1. SiC in P63mc, S on C's site at the C core of the basal 90° Shockley partial, 4H polytype, Burgers vector 1/3⟨1-100⟩, line along ⟨11-20⟩, glide plane (0001), core structure: glide set, with the single-period reconstruction, one defect per 12.3 Å of line: r²SCAN d_min(S–X) in bulk, X = any neighboring atom, charge state +2 2.18 Å, Löwdin charge of S in the bulk, charge state +2 0.00 e